Calculated properties

Formula	Space group	Method	PBEsol high-frequency dielectric constant	experimental value
CdNpO4 (cadmium neptunium oxide)	Cmmm	PBEsol, on the structure from r2SCAN	5.97	-
DySbTe3	R3m	PBEsol, on the structure from r2SCAN+rVV10	18.63	-
rocksalt strontium oxide	-	PBEsol, on the structure from r2SCANh	3.86	electronic permittivity 3.31 (square of refractive index, labelled sodium D line)